First-principles data

We ran HSE on cubic Rh₃ScC (space group Pm3̄m, cubic) (r2SCAN-optimized geometry) (remark: its Fermi surface is small, so slight doping could change this greatly) and found that its mean Fermi velocity vF is 3.59 ×10⁵ m/s. We ran GGA-PBEsol on tetragonal Ag₂LaSi₂ (space group I4/mmm, tetragonal) (r2SCAN-optimized geometry) and found that its mean Fermi velocity vF is 7.30 ×10⁵ m/s. When CoSb2 (space group Pnnm) (r2SCAN structure, axes c < a < b) is calculated with GGA-PBEsol, the mean Fermi velocity vF is 4.72 ×10⁵ m/s. When AlNb₂C MAX phase (space group P6₃/mmc, hexagonal) (r2SCAN-optimized geometry) is calculated with LAK, the mean Fermi velocity vF is 6.31 ×10⁵ m/s. We ran r²SCAN on cubic In₂IrLi (space group Fm3̄m, cubic) (r2SCAN-optimized geometry) and found that its mean Fermi velocity vF is 9.91 ×10⁵ m/s. When trigonal RhGe₄ (space group P3₁21, trigonal) (r2SCAN-optimized geometry) is calculated with r²SCAN, the mean Fermi velocity vF is 3.66 ×10⁵ m/s. We ran GGA-PBEsol on LiCu2Ge (space group Fm-3m) (r2SCAN structure) and found that its mean Fermi velocity vF is 11.0 ×10⁵ m/s. When orthorhombic IrLiB (space group Fddd, orthorhombic) (r2SCAN-relaxed structure, a < b < c) is calculated with GGA-PBEsol, the mean Fermi velocity vF is 4.91 ×10⁵ m/s. We ran r²SCAN on orthorhombic Ag₂Sr (space group Imma, orthorhombic) (r2SCAN-relaxed structure, a < b < c) and found that its mean Fermi velocity vF is 7.86 ×10⁵ m/s. When hexagonal GaRhZr (space group P6̄2m, hexagonal) (r2SCAN-optimized geometry) is calculated with GGA-PBEsol, the mean Fermi velocity vF is 3.68 ×10⁵ m/s. We ran LAK on orthorhombic molybdenum diphosphide (MoP₂) (space group Cmc2₁, orthorhombic) (r2SCAN-optimized geometry with lattice parameters a < c < b) and found that its mean Fermi velocity vF is 4.30 ×10⁵ m/s. We ran r2SCAN+SOC on HfCuGe2 (space group P4/nmm) (r2SCAN structure) and found that its mean Fermi velocity vF is 6.59 ×10⁵ m/s.